According to HSE06, O vacancy with added F near the amorphous SiO2/amorphous InGaZnO4 interface (model 2) (3.2 Å into the amorphous InGaZnO4 from interface 1) (remark: one site in one model; a nearby site is lower; a lower state of another sort isn't counted; a lower structure may be missing; includes a wider rearrangement of the stack; not checked against measurements) has a binding energy Eb referenced to an isolated F atom, positive for a bound state, for the Fermi level at the valence band maximum of amorphous InGaZnO4 of 4.24 eV and an energy released on binding a free F atom, with the Fermi level at mid-gap of amorphous InGaZnO4 of 5.55 eV.